K2LiScSb2 [C222] by r²SCAN => calculated bandgap energy 1.34 eV
Mg5O4F2 [P-3m1], start: r²SCAN by GW (G₀W₀@r2SCAN) => calculated bandgap energy 8.30 eV
cesium perbromate [I41/amd] by DD-r2SCANH with spin-orbit coupling => calculated bandgap energy 8.54 eV
Co2IO6 [P312] by r²SCAN => calculated bandgap energy 1.37 eV
boron oxyfluoride [Pca21] by HSE06 => calculated bandgap energy 11.19 eV
TmMg4Tl5 [P4/m] by r²SCAN (remark: 4f levels left out) => calculated bandgap energy 0.00 eV
BaBeGe2Te6 [P1] by HSE06 => calculated bandgap energy 1.21 eV
HgHfSe2 [R-3m] by HSE06 => calculated bandgap energy 0.79 eV
germanium(IV) nitride [P63/mmc] by HSE06 => calculated bandgap energy 2.19 eV
ruthenium tetraphosphide [C2221] by HSE06 => calculated bandgap energy 1.52 eV; vs observed: RuP4 (r, CdP4 type, P21/c): band gap = 0.38 eV (powder, 300 to 500 K, thermal gap, twice the resistivity activation energy, resistivity vs temperature)
ZrICl [C2/m] by evGW0 => calculated bandgap energy 1.09 eV
platinum tetrabromide [Fdd2] by HSE06+D3 => calculated bandgap energy 0.41 eV